Simulation summary

BaO (P42/mnm), point defect La(Ba), 1 out of 16
functional: HSE06 hybrid DFT
remark: doubtful
net spin moment of the cell: 0.250 μB
largest spin moment on one atom: 0.005 μB

Li3TaO4 (P2/c), neutral point defect V(Li) (site 6 of 6), 48-site supercell
functional: r2SCAN meta-GGA
net spin moment of the cell: 1 μB
largest spin moment on one atom: 0.177 μB

Sc3CoAu2 (P4/mmm), Zn substituting for Au, 12.5% Zn
functional: GGA-PBEsol
remark: doubtful
net spin moment of the cell: 1.411 μB
largest spin moment on one atom: 0.656 μB

In4TeSe2S (Pm), Pb substituting for In (site 4 of 8), 1 in 16
functional: r2SCAN+rVV10
remark: doubtful: the moment doesn't fit the electron count, so bands are partly filled on this k-mesh
net spin moment of the cell: 0.556 μB
largest spin moment on one atom: 0.071 μB

K2NaBP2 (C2/m), neutral point defect V(Na), 36-site supercell
functional: GGA-PBEsol
remark: doubtful
net spin moment of the cell: 0.257 μB
largest spin moment on one atom: 0.021 μB

beta-cristobalite SiO2 (I-42d), point defect Ir(Si), dopant: Ir, 25%
functional: Hartree-Fock
net spin moment of the cell: 1 μB
largest spin moment on one atom: 0.610 μB

Zn3Ga2Si3N8 (Cmm2), neutral point defect Zn(Ga) (next to 2 N), 32-site supercell
functional: TASK
remark: doubtful
net spin moment of the cell: 0.333 μB
largest spin moment on one atom: 0.131 μB

LaCO (C2/m), point defect N(C), 1 out of 8
functional: GGA-PBEsol
remark: doubtful: the moment doesn't fit the electron count, so bands are partly filled on this k-mesh
net spin moment of the cell: 0.777 μB
largest spin moment on one atom: 0.084 μB

B1 AlN, point defect Au(Al), 1 out of 16
functional: LDA+U
net spin moment of the cell: 1.999 μB
largest spin moment on one atom: 0.727 μB

Na2LaYSe4 (P2/m), Sb substituting for Se (next to 1 La, 3 Na and 2 Y), 1 in 16
functional: DD-r2SCANH
net spin moment of the cell: 1 μB
largest spin moment on one atom: 0.486 μB

stannite Cu2ZnGeS4 (I-42m), point defect Cr(Ge), 1 out of 5
functional: r2SCAN meta-GGA
net spin moment of the cell: 2 μB
largest spin moment on one atom: 2.357 μB

CdInPS (R3m), point defect Au(Cd), 1 out of 7
functional: r2SCAN meta-GGA
remark: doubtful
net spin moment of the cell: 0.248 μB
largest spin moment on one atom: 0.050 μB

CsAu3S2 (P-3m1), point defect Cl(S), 1 out of 12
functional: r2SCAN meta-GGA
net spin moment of the cell: 1 μB
largest spin moment on one atom: 0.170 μB

Cs3SO4F (P-43m), neutral point defect H(i), 36-site supercell
functional: WC
net spin moment of the cell: 1 μB

LN-type ZnTiO3, point defect Mo(Ti), 1 out of 8
functional: r2SCAN meta-GGA
net spin moment of the cell: 2 μB

Ca2RuAgO6 (R3), point defect Sr(Ca) (site 1 of 2), 1 out of 14
functional: GGA-PBEsol
net spin moment of the cell: 7 μB
largest spin moment on one atom: 0.784 μB

corundum-type Ga2O3, point defect Pt(Ga), 1 out of 16
functional: GGA-PBEsol
net spin moment of the cell: 0.926 μB
largest spin moment on one atom: 0.493 μB

Y7FeI12 (R-3), Zr substituting for Y (6-fold site), 1 in 14
functional: r2SCAN meta-GGA
remark: doubtful
net spin moment of the cell: 1 μB
largest spin moment on one atom: 1.305 μB

thortveitite-type In2Ge2O7 (C2/m), B substituting for Ge, 1 in 6
functional: r2SCAN meta-GGA
net spin moment of the cell: 1 μB
largest spin moment on one atom: 0.401 μB

Zn2SeMoO7 (P21), P substituting for O (site 6 of 7), 1 in 28
functional: GGA-PBEsol
net spin moment of the cell: 1 μB
largest spin moment on one atom: 0.379 μB

Ag3PO4 (P-1), point defect Co(Ag) (4-fold site), 1 out of 12
functional: GGA-PBEsol
remark: doubtful: the moment doesn't fit the electron count, so bands are partly filled on this k-mesh
net spin moment of the cell: 2.423 μB
largest spin moment on one atom: 2.160 μB

Rb2NiAs2 (Cmcm), neutral point defect Ni(As), 30-site supercell
functional: DFT-LDA
net spin moment of the cell: 0.994 μB
largest spin moment on one atom: 0.309 μB

Zr2Sn2S5Se3 (P3m1), P substituting for S (site 4 of 5), 1 in 20
functional: optB86b-vdW
net spin moment of the cell: 0.936 μB
largest spin moment on one atom: 0.188 μB

Cs2Li4AsSb (Pmm2), point defect Zn(Li) (next to 1 As, 3 Li and 2 Sb), 1 out of 16
functional: SOGGA
remark: doubtful
net spin moment of the cell: 0.249 μB
largest spin moment on one atom: 0.017 μB

zinc-blende InP (F-43m), Mo substituting for In, 1 in 16
functional: B1WC
remark: doubtful: a missing or small moment may come from starting with too little spin, or none
net spin moment of the cell: 1.005 μB
largest spin moment on one atom: 0.728 μB

Ge (P-3m1), Cr substituting for Ge, 1 in 36
functional: r2SCAN meta-GGA
remark: doubtful: the moment doesn't fit the electron count, so bands are partly filled on this k-mesh
net spin moment of the cell: 2.71 μB
largest spin moment on one atom: 3.104 μB

wurtzite BeO (P63mc), Ru substituting for Be, 5.56% Ru
functional: GGA-PBEsol
net spin moment of the cell: 2.002 μB
largest spin moment on one atom: 1.403 μB

sodalite-type Cd4Al6O12S, neutral point defect V(Cd), 46-site supercell
functional: MS0
net spin moment of the cell: 1.998 μB
largest spin moment on one atom: 0.518 μB

Cu2O (Pn-3m), P substituting for Cu, 1 in 32
functional: r2SCAN+rVV10
remark: doubtful: the moment doesn't fit the electron count, so bands are partly filled on this k-mesh
net spin moment of the cell: 1.852 μB
largest spin moment on one atom: 0.326 μB

CsRhSe2 (P-3m1), neutral point defect V(Cs), 36-site supercell
functional: HLE16
remark: doubtful
net spin moment of the cell: 0.988 μB

MnPd12Au3 (P4/mmm), Zn substituting for Pd (site 5 of 5), 1 in 24
functional: GGA-PBEsol
remark: doubtful
net spin moment of the cell: 9.498 μB

NiF2 (Cmmm), Fe substituting for Ni, 1 in 8
functional: r2SCAN meta-GGA
net spin moment of the cell: 2.003 μB
largest spin moment on one atom: 3.695 μB